Formula	Space group	Method	Result
UCe₂S₆	#71	r2SCAN	E_hull 41 meV/atom; E_coh per atom 5.42 eV per atom; density ρ 5.62 g/cm^3; E_form (SOC) -1.972 eV per atom
InCa₂Si₂	#127	r2SCAN	interband imaginary permittivity ε″ at 0.5 eV 18; interband imaginary permittivity ε″ at 0.75 eV 27; interband imaginary permittivity ε″ at 1 eV 22; interband imaginary permittivity ε″ at 1.25 eV 25; interband imaginary permittivity ε″ at 1.5 eV 22; interband imaginary permittivity ε″ at 2 eV 14
tetragonal double perovskite TaHoBa₂O₆	-	r2SCAN	hole effective mass m_h* in the (001) plane 2.9 m₀; hole effective mass along [001] 2.0 m₀
ZrSi	#62	r2SCAN	unscreened free-electron (Drude) plasma energy 2.60 eV; minimum principal-axis bare plasma energy ħω_p,min 2.30 eV; lowest plasmon energy 18.21 eV; solar absorptivity of the opaque material 45 %; T_lum (film thickness 10 nm) 27 %; spectral width of the indefinite-permittivity range 0.00 eV
PdNb₂Se₅	#12	r2SCAN	ΔH_f -0.86 eV per atom
TiIrAu	Cmcm	r2SCAN	interband imaginary permittivity ε″ at 3 eV 26; interband imaginary permittivity ε″ at 5 eV 10
Np₃BiK₄O₁₂	#12	HSE06	theoretical energy band gap 2.81 eV
Zr2CoIr2CuAl2	P-4m2	r2SCAN	EFG tensor eigenvalue V_zz for Zr -0.96 ×10²¹ V/m²; zirconium electric field gradient (EFG) asymmetry parameter 0.93; magnitude of the Zr quadrupole coupling constant 4.07 MHz; highest pure quadrupole resonance frequency of zirconium 1.09 MHz; EFG tensor eigenvalue V_zz for Co 0.16 ×10²¹ V/m²; cobalt electric field gradient (EFG) asymmetry parameter 0.00
Al₆Zn₂Mg	#12	r2SCAN	real part of the dielectric function at 633 nm -44; imaginary relative permittivity (2nk) at 633 nm 36
C22H28MgN2O10	P-1	r2SCAN+rVV10 shifted to the HSE06 gap	direct absorption edge (α = 1 μm⁻¹) 3.66 eV; theoretical blueshift of the absorption onset from the bandgap 0.07 eV; direct absorption edge (α = 10 μm⁻¹) 3.66 eV; direct absorption coefficient at 589 nm 0.00 per μm; ideal solar conversion efficiency of a 0.5 micron thick PV cell without phonon-assisted absorption 0.6 %
Ti₃CAs	#63	r2SCAN	number of electrons in occupied 3d states per Ti atom 2.9; occupied Ti 3d band centre relative to E_F -2.17 eV; number of electrons in occupied 2p states per C atom 3.4; occupied C 2p band centre relative to E_F -3.47 eV; number of electrons in occupied 4s states per As atom 1.5; occupied As 4s band centre relative to E_F -11.98 eV
CsGdSe2	R-3m	HSE06	theoretical energy band gap 2.62 eV